Task: estimate the r²SCAN result for the WBaTeO5F2 (100) surface in No. 14.
Answer: E_ads(H) on an anion 0.51 eV

Q: What does r²SCAN give for the (0001) surface of Ba3V2O8 in R-3m?
A: The E_ads(H) on an anion is 1.12 eV.